Calculated properties

We ran r²SCAN+rVV10 on the reaction Si-CH3 + HBr → Si-Br + CH4 of one molecule with one Si-CH3 bond in Si30C10O55H30 supercell representing OSG (SiCOH) with 1 terminal methyl per 3 Si (at one 1.83 Å bond picked for a low transition state, with the attacked Si bonded to 3 O and 1 C, and the leaving C to 3 H and 1 Si at angles of 110°, 110° and 112° to the bond, in the product) (remark: the glass is a bond-switching model) and found that its distance from the attacked Si to the molecule's Br is 2.20 Å.